First-principles data

PBE0-D3(BJ) on r²SCAN+rVV10 geometries gives the reaction Na-O + NH3 → Na-NH2 + H-O of one molecule with one Na-O bond in amorphous-phase Na2Si2O5 (for cleavage of one typical Na–O bond of length 2.24 Å, Na center bound to 5 O, departing O bound to 1 Si and 3 Na, angles at O of 86°, 116° and 120° to the bond) (remark: not checked against measurements; a learned potential made the glass; other bonds change too; the search is unsure in glasses with a metal; includes a lasting rearrangement of the glass) an encounter complex energy relative to the infinitely separated molecule and glass of 0.07 eV.
PBE0-D3(BJ) on r²SCAN+rVV10 geometries gives the reaction Si-O + HCl → Si-Cl + H-O of one molecule with one Si-O bond in amorphous SiOCN with 11 at.% H (Si40O40N18C10H14 model) (one representative bond, r = 1.66 Å, attacked atom Si (neighbors O ×2, N ×1, C ×1), leaving atom O (neighbors Si ×2, bond angle 120°)) (remark: not checked against measurements; the glass is a bond-switching model) an encounter complex energy relative to the infinitely separated molecule and glass of -0.12 eV.